Calculated properties

CCSD(T)//ωB97X-D3(BJ) predicts that gaseous Ga(NHMe)3 (name: tris(methylamido)gallium) (remark: not checked against measurements; the ion is at best metastable) has an adiabatic electron affinity (EA_a) of -0.19 eV and an anion vertical detachment energy of 0.63 eV.
r2SCAN+rVV10 gives layered hexagonal (held flat) Al0.75Sc0.25N with Ca on 8.33% of the cation sites and Zr on 8.33% of the cation sites (stress-free, one quasi-random Al28Sc12Zr4Ca4N48 cell) a volume per cation of 23.12 Å3 and a c/a of 1.253.
DFT-HSE06 gives the scandium–vacancy complex (Sc_Hf–Va_O) in HfZrO4 (HZO) (Pc) (polar orthorhombic phase, Hf and Zr in alternate (001) planes, charge +2, spin 1/2, on the O site with 2 Hf and 1 Zr at a mean 2.11 Å, about C1 symmetry, nucleus: O with 2 Hf at 2.14 to 2.21 Å and 2 Zr at 2.20 to 2.22 Å, 2.72 Å from the atom with the most spin) a principal component of A(¹⁷O) with the smallest absolute value of 1.52 MHz, an intermediate-magnitude principal value of the ¹⁷O hyperfine tensor of 1.53 MHz, a ¹⁷O A-tensor eigenvalue of largest magnitude of -9.68 MHz and an A_iso^core(¹⁷O) of 2.83 MHz.
ωB97M-V/SMD//B3LYP-D4 gives Si-Si scission by HF(aq) (Si model cluster: SiH2(SiH3)-SiH3) (explicit solvation by 6 further H2O, 1 mol dm⁻³ etchant, by an associative mechanism) (remark: this method missed its lab check; the change with temperature is unreliable) an effective activation Gibbs energy at 80 °C (maximum rise above the lowest preceding minimum, reactants included) of 113.3 kJ mol⁻¹ and a log10 of the pseudo-first-order Eyring rate constant per bond in s⁻¹ at 80 °C and 1 mol/L etchant of -3.9.
LAK on r2SCAN geometries gives an In atom (bonded to 5 O; 3.00 Å from the defect) at an O vacancy (charge +2; the missing O was bonded to 2 In and 1 Ga; nearest metals Ga at 2.0 Å, In at 2.1 Å, In at 2.5 Å, In at 3.0 Å and In at 3.2 Å) in amorphous In-Ga mixed oxide with a molar In-to-Ga ratio of 1:2 (remark: such values missed their lab check, which had only other elements; a learned potential made the glass) a C_Q(¹¹⁵In) of -121 MHz.
DFT-r2SCAN predicts that the sulfur–zirconium complex (S_N–Zr_Al) in AlN (aluminum nitride) (energetically preferred configuration in each charge state) (remark: not checked against measurements) has a lowest of the three principal elastic dipole components, charge +1, Fermi level pinned to the VBM (positive = lattice dilation) of 26.6 eV, a second-largest principal value of the elastic dipole tensor P_ij at q = +1 with the Fermi level at the valence band edge (positive sign for expansion) of 29.0 eV and a maximum eigenvalue of the elastic dipole tensor P_ij for q = +1 and E_F = E_VBM (positive = expansive) of 30.0 eV.
rev-vdW-DF2//r2SCAN+rVV10 predicts that the reaction O-SiH2(NHtBu)* + OH → O-SiH(NHtBu)(OH)* + H (ligand's substitution by a radical; following O-H* + SiH2(NHtBu)2 → O-SiH2(NHtBu)* + tBuNH2; the grafted Si is bonded to one O of the surface) on hydroxylated α-cristobalite SiO2(101) with 4.9 single silanols per nm² (lateral cell area of 1.63 nm²) (remark: not checked against measurements; other bonds change too) has a reaction energy after desorption of the gaseous product, relative to the separated reactants of -0.27 eV.
r2SCAN on r2SCAN+rVV10 geometries predicts that an O atom (bonded to C, and to Hf of the surface) of intact adsorbed Mo(CO)6 on bare monoclinic HfO2(001) (coverage 0.95 per nm²) (remark: the surface is metastable, as it has a lower form; a bond of the surface opens) has a Bader atomic charge q(O) in the electronic ground state of -1.26 e, a Bader charge of O with the core hole (hole charge included) of -0.77 e and a screening electrons gained by the adsorbate with the core hole (Bader count, which overstates charge transfer) of 0.16.
r2SCAN+rVV10 on rev-vdW-DF2 geometries gives an ordered monolayer of the sulfonic acid C6H6O3S (R-SO3H → RSO3* + ½ H2, R = phenyl) on clean Ir(111) (remark: this kind of calculation missed its lab check) a surface density that minimises the energy per adsorbed molecule (3.93, 4.49 and 5.24 compared) of 5.24 molecules/nm².
DFT-r2SCAN gives interstitial oxygen near the interface between amorphous HfO2 and the underlying amorphous InGa3Zn2O8 (2.5 Å from interface 1 inside amorphous HfO2, coordinated by 2 Hf + 1 O in the +2 charge state and by 3 Hf + 1 Zn in the -2 state) (remark: one site in one model; the defect moves or rebonds away from this site; the same calculation in HSE06 missed its lab check) a Hubbard U of the defect level, U_eff, with q = 0 as the middle charge state of 1.34 eV.
r2SCAN-D4 on a saddle from the learned potential OrbMol-v2 predicts that the gas-phase oxygen transfer MoBr4 + N2O → MoOBr4 + N2 (remark: not checked against measurements; DFT didn't confirm this saddle; a far lower saddle may exist) has a triplet-path TS energy relative to the isolated reactants (electronic, no ZPE) of 152.2 kJ mol⁻¹.
HISS predicts that O-deficient site (V_O) with added S close to the a-HfO2/a-SiO2 interface (1.2 Å deep in a-HfO2, measured from interface 1) (remark: one site in one model; a nearby site is lower; a lower state of another sort isn't counted; a lower structure may be missing; the passivant doesn't stay bonded at the defect; includes a wider rearrangement of the stack; an unsure charge correction; not checked against measurements) has an E_bind of S (isolated-atom reference, positive = stable against loss of the atom), E_F at the amorphous HfO2 VBM of 12.31 eV.